First-principles data

DFT-r2SCAN run on interstitial H near the interface of HfO2/SiO2 on Si(110), 1.8 Å into the amorphous SiO2 from interface 1, the upper (110) face of Si against SiO2, bonded to 1 O at charge +1, bonded to 1 Hf + 1 Si at charge -1 (remark: one site in one model; its depth differs with its charge; the same calculation in HSE06 missed its lab check) finished: ε(+1/-1) − E_VBM, Si = 0.35 eV